First-principles data

HSE06 predicts that Zr on Hf's site next to interstitial Cu in monoclinic HfO2 (space group P21/c) (in its lowest form at each charge) (remark: not checked against measurements) has a ΔEf (q = -1, EF = E_VBM) at a hydrostatic volume change ΔV/V0 = -1.5% of 234 meV, a ΔEf (q = -1, EF = E_VBM) at a hydrostatic volume change ΔV/V0 = +1.5% of -207 meV, a ΔE_form (-2% biaxial strain, (001) plane, q = -1, EF at VBM) of 505 meV, a ΔE_form (+2% biaxial strain, (001) plane, q = -1, EF at VBM) of -403 meV, a change in defect formation energy at -1% strain under uniaxial stress along [100], charge state -1, Fermi level at the VBM of 140 meV and a change in defect formation energy at +1% strain under uniaxial stress along [100], charge state -1, Fermi level at the VBM of -136 meV.